DFT results

| Formula | Symmetry | Method | Heat of formation [eV/atom] |
|---|---|---|---|
| CsRbSeO4 | Cmcm | DFT-r2SCAN | -1.53 |
| Sr₃Cu₄ intermetallic | R3̄m | r2SCAN+rVV10 | -0.03 |
| ScAu₂Be₂ intermetallic | I4/mmm | DFT-r2SCAN | -0.39 |
| rhenium ruthenium aluminum silicide Re₈RuAl₂Si₃ | P4mm | DFT-r2SCAN | -0.34 |